Calculated properties

The reaction H2O(g) → OH* + H* (dissociative adsorption; OH goes to the Ga rest atom and H to the Ga adatom) at an adatom and the nearest rest atom (bare Ga and bare Ga) on clean GaN(0001)-2×2 with Ga adatoms (1.05 nm² cell) was studied in r2SCAN+rVV10, where its r(O-Ga), bond formed, in the product geometry equals 1.81 Å and its r(H-Ga), bond formed, in the product geometry equals 1.83 Å.
The ligand transfer F* + Hacac → acac* + HF, which hands acac to a top Ga atom (originally bonded to 5 F) on fivefold site on the (01-12) surface of GaF3 (periodic surface cell, 2.01 nm² in area) was studied in r2SCAN+rVV10, where its r(O–Ga) for the newly formed bond, product equals 1.84 Å.